With BEEF-vdW, we obtain for SrAg2Zn intermetallic in R-3m (remark: doubtful: it includes the strain energy of another functional's geometry) an energy of formation of -0.21 eV per atom.
With GGA-PBEsol, we obtain for Pb2SnSSe2 in Imm2 an energy of formation of -0.51 eV per atom.
With r²SCAN, we obtain for Mg12Zn2InGa3 intermetallic in P-6 an energy of formation of -0.12 eV per atom.
Calculations on BaCu2HfSe4 in I222 with OFR2 (remark: doubtful: it includes the strain energy of another functional's geometry) yield an energy of formation of -1.05 eV per atom.